Calculated properties

Al4GeS7 (Pmn21)
functional: TASK
calculated excess of the least direct gap over the band gap in TASK: 0.03 eV

Rb₂S₃ (rubidium sulfide) (Cmc2₁)
functional: TASK
calculated excess of the least direct gap over the band gap in TASK: 0.04 eV

Mg₃AsN (Pnma)
functional: TASK
calculated excess of the least direct gap over the band gap in TASK: 0.00 eV

Ba₂ZnO₃ (barium zinc oxide) (C2/c)
functional: TASK
calculated excess of the least direct gap over the band gap in TASK: 0.01 eV

K₄GeSe₄ (Pnma)
functional: TASK
calculated excess of the least direct gap over the band gap in TASK: 0.00 eV

spinel HgAl₂S₄
functional: TASK
calculated excess of the least direct gap over the band gap in TASK: 0.00 eV

MgMoN2 (P63/mmc)
functional: TASK
calculated excess of the least direct gap over the band gap in TASK: 0.98 eV

AsHS₂ (Cc)
functional: TASK
calculated excess of the least direct gap over the band gap in TASK: 0.00 eV

Na4TiO4 (P-1)
functional: TASK
calculated excess of the least direct gap over the band gap in TASK: 0.05 eV

Rb₂BaBr₄ (rubidium barium bromide) (I4̄2d)
functional: TASK
calculated excess of the least direct gap over the band gap in TASK: 0.04 eV

chalcopyrite CuGaS2 (I-42d)
functional: TASK
calculated excess of the least direct gap over the band gap in TASK: 0.00 eV

Cu₂Ga₂SeS₃ (C2)
functional: TASK
calculated excess of the least direct gap over the band gap in TASK: 0.00 eV

Ca₂AlF₇ (calcium aluminum fluoride) (Pnma)
functional: TASK
calculated excess of the least direct gap over the band gap in TASK: 0.00 eV

Rb₂CuTaSe₄ (rubidium copper tantalum selenide) (Fddd)
functional: TASK
calculated excess of the least direct gap over the band gap in TASK: 0.12 eV

Mg₂ZnP₂ (magnesium zinc phosphide) (P3m1)
functional: TASK
calculated excess of the least direct gap over the band gap in TASK: 0.50 eV

TbTiO3F (P21/c)
functional: TASK
remark: 4f levels left out
calculated excess of the least direct gap over the band gap in TASK: 0.08 eV

BaIn₂O₄ (barium indium oxide) (P2₁/c)
functional: TASK
calculated excess of the least direct gap over the band gap in TASK: 0.00 eV

ZnAl2Se4 (I-4)
functional: TASK
calculated excess of the least direct gap over the band gap in TASK: 0.00 eV

CaSnO₃ (calcium tin oxide) (I4/mcm)
functional: TASK
calculated excess of the least direct gap over the band gap in TASK: 0.00 eV

BaSn₃O₄ (barium tin oxide) (P6̄2c)
functional: TASK
calculated excess of the least direct gap over the band gap in TASK: 0.00 eV

Mg₄Se₃S (R3m)
functional: TASK
calculated excess of the least direct gap over the band gap in TASK: 0.04 eV

chalcopyrite CuGaSe₂ (I4̄2d)
functional: TASK
calculated excess of the least direct gap over the band gap in TASK: 0.00 eV

Ca₃SnTe₄ (calcium tin telluride) (P4/mmm)
functional: TASK
calculated excess of the least direct gap over the band gap in TASK: 0.00 eV

AlSiO₃ (P3̄1m)
functional: TASK
calculated excess of the least direct gap over the band gap in TASK: 0.36 eV

Ag₂Cu₂TiS₄ (silver copper titanium sulfide) (I4̄2m)
functional: TASK
calculated excess of the least direct gap over the band gap in TASK: 0.26 eV

Mg3Ge9B36C (R3m)
functional: TASK
calculated excess of the least direct gap over the band gap in TASK: 0.00 eV

NbBr₄ (niobium bromide) (C2/m)
functional: TASK
calculated excess of the least direct gap over the band gap in TASK: 0.02 eV

LiPN2 (I-42d)
functional: TASK
calculated excess of the least direct gap over the band gap in TASK: 0.90 eV

La4Ga6O15 (Ima2)
functional: TASK
calculated excess of the least direct gap over the band gap in TASK: 0.00 eV

SrCu₂O₂ (strontium copper oxide) (I4₁/amd)
functional: TASK
calculated excess of the least direct gap over the band gap in TASK: 0.00 eV

GaSiTe (R3̄m)
functional: TASK
calculated excess of the least direct gap over the band gap in TASK: 0.41 eV

CdAs₂ (cadmium arsenide) (I4₁22)
functional: TASK
calculated excess of the least direct gap over the band gap in TASK: 0.77 eV